When a surface Zr atom (bonded to 6 O, and to F of the adsorbate; 1.4 Å below the adsorbate-free surface's top heavy atom; one of 2 alike) beside intact adsorbed SiF4 on bare monoclinic ZrO2(-111) (coverage 0.75 per nm²) is calculated with PBEsol ΔSCF on r2SCAN+rVV10 geometries (remark: its lab check passed, but had no case like this; its calibration, in a metal, may not carry over; at best metastable, as a reacted form is lower; less sure for a transition metal in a compound), the Zr 3d5/2 core ionization energy (relative to the vacuum level of the surface with no adsorbate, calibrated using one experimental peak) is 186.59 eV.